Simulation summary

LDA run on Bi2Si2O7 (C2/m), +1% biaxial strain in the (001) plane, other dimensions held finished: mean electron mass = 0.79 m_e
r²SCAN run on Ga₄GeSb₂Te (Cm) finished: energy of formation = -0.20 eV/atom
PBEsol+D3 run on BInNa₂O₄ (I4̄) finished: volume = 11.7 Å³/atom
OFR2 run on chromium diarsenide (Pnnm) (remark: not the ground state; doubtful) finished: energy of formation = -0.19 eV/atom
r²SCAN-L run on Hf₄N₄Nb (I4/m) finished: volume = 12.6 Å³/atom
PBEsol run on Co₄NbTi (P4₁22) finished: net moment = 0.15 μB/atom
MS0 run on Rb2Hg3Pb2S8 (P-1) finished: hole mass (harmonic mean over directions) = 1.219 m_e
r²SCAN run on thallium hexafluoroantimonate (R3̄) finished: volume = 15.9 Å³/atom
PET-OMat-S (machine-learned potential) run on In₃Mg (Pm3̄m) finished: volume = 25.3 Å³/atom
rigid-ion Morse (force field) run on O₅Si₂Zn (C2/c) finished: volume = 10.1 Å³/atom
r²SCAN+D3(BJ) run on C₈H₅ClN₄ (P1̄) (remark: without LO-TO splitting) finished: top optical phonon = 3209 cm-1
PBEsol run on OS₂Sc₂ (P4/nmm), +3.6% biaxial strain in the (001) plane finished: density of states within about 0.2 eV of the Fermi level = 0.206 states/eV per atom, energy relative to the unstrained cell = 27.36 meV/atom, mean in-plane stress, positive in tension = 6.878 GPa
HSE06 run on Cu₄Fe₃Ni (P4̄m2) finished: density of states within about 0.2 eV of the Fermi level = 0.396 states/eV per atom, spin polarisation near the Fermi level = -33.51 %, largest spin moment on one atom = 3.287 μB
r²SCAN run on CuHg₂InS₄ (Cm), -1.2% biaxial strain in the (100) plane finished: lattice constant a = 15.17 Å, lattice constant b = 3.990 Å, lattice constant c = 6.876 Å, density = 6.326 g/cm³, mean distance to the nearest neighbour = 2.396 Å, shortest distance from S to its first shell of neighbours = 2.283 Å
r²SCAN+rVV10+SOC run on Cd2HfZrN4 (Imma), Imma order with 62% unlike pairs finished: density of states within about 0.4 eV of the Fermi level = 0.091 states/eV per atom
HSE06 run on Hf5Ru3 (P4/mmm) finished: volume = 18.1 Å³/atom